Calculations on one impact of a neutral 25 eV Ar atom on bare Si(100), with buckled dimers (p(2×2)) (incident at 55° from the normal, on a line that passes 0.80 Å from Si at the top and 1.31 Å from Si 1.4 Å below the top, slab at 0 K, at the moment of the greatest force on the projectile) with r2SCAN molecular dynamics (remark: one trajectory, not a mean) yield an instantaneous force on the projectile of 23.2 eV/Å, a distance between the projectile and the nearest Si atom of 1.63 Å, an instantaneous penetration depth of the projectile from the topmost host atom (negative above it) of -1.19 Å and a projectile kinetic energy of 14.47 eV.
With BEEF-vdW on rev-vdW-DF2 geometries, we obtain for an ordered monolayer of the thiol C11H22S (R-SH → RS* + ½ H2, R = undec-10-enyl) on pristine Au(111) (5.49 molecules per nm², 2 per cell) (remark: not checked against measurements; without the metal adatoms that real thiolates bind; without the herringbone reconstruction) an average reaction energy per adsorbate (uncoated surface and gas as reference, negative = favourable) of -0.39 eV.
Calculations on Si on Hf's site next to W on Hf's site in monoclinic HfO2 (P21/c) (charge +1, spin 1/2, about C1 symmetry, nucleus: Hf with 7 O at 2.04 to 2.25 Å, 3.42 Å from the atom with the most spin) with HSE (remark: hardly checked against measurements for such a metal; the isotropic part lacks core polarization) yield an isotropic hyperfine coupling constant of ¹⁷⁷Hf of 13.7 MHz and a ¹⁷⁷Hf dipolar HFC A_dip (A∥ = A_iso + 2A_dip) of 0.43 MHz.
With r²SCAN, we obtain for fcc Cu symmetric tilt Σ5 (310)/[001] GB with Na solute (substituting on the most open Cu site, one solute atom per 0.81 nm²) (remark: this method missed its lab check) a segregation energy ΔE_seg from a bulk Cu substitutional site (negative if bound) of -1.32 eV.
Calculations on I on S's site in Ge4SeS3 (P-1) (an ordered alloy, on the 2i site with 3 Ge neighbours at a mean 2.43 Å) with DD-RSH-CAM (remark: a further charge may be stable; this method missed its lab check) yield a highest stable defect charge state of 1 e and a minimum stable charge state of 0.00 e.
With ωB97M-V/SMD//B3LYP-D4, we obtain for Hf-O bond breaking by HF(aq) in HfO2 modeled as a Hf(OH)3-OHf(OH)3 cluster (4 further explicit waters, etchant at 1 mol/L, a path on which the metal first binds the new group) (remark: this method missed its lab check; includes the metal's uptake of water; the metal may hold too few waters; forms with a further bridge, which can be much lower, were left out) a ΔG_RC relative to isolated reactants (T = 25 °C) of -121.2 kJ/mol, a free energy of the Hf–F bond-forming transition state TS1 relative to the isolated reactants at 25 °C of -81.6 kJ/mol, a Gibbs energy change at 25 °C from the separated reactants to the first intermediate (bond uncleaved, metal bearing a new group other than water) of -163.2 kJ/mol, a Gibbs energy ΔG at 25 °C of transition state 2 (2 hydrogen transfers) referenced to infinitely separated reactants of -107.8 kJ/mol, a free energy of intermediate 2, with the bond unbroken and a new non-aqua ligand on the metal centre, relative to the isolated reactants at 25 °C of -111.4 kJ/mol and a ΔG(separated reactants → Hf-O cleavage TS3) at 25 °C of -108.7 kJ/mol.
Calculations on Ge diffusion via vacancies in pentatitanium trisilicide (P63/mcm) (starting from Ge on Ti's site and a vacancy of Ti, whose lowest pair has Ge moved to Si's site) with RPBE on r2SCAN geometries (remark: not checked against measurements; an upper bound; activation energies built on it missed their lab check) yield a diffusion barrier along [001] of 2.22 eV and an upper bound on the 3D migration barrier of 2.50 eV.
With PBE0-D3(BJ)/SMD//B3LYP-D4, we obtain for Sb-O bond breaking in the native-oxide cluster model Sb(OH)2-OSb(OH)2 of an III-V compound of Sb, attacked by H3PO4 in aqueous solution (3 further explicit waters, etchant at 1 mol/L, associative path) (remark: this method missed its lab check) a ΔG_RC relative to isolated reactants (T = 25 °C) of -5.5 kJ/mol.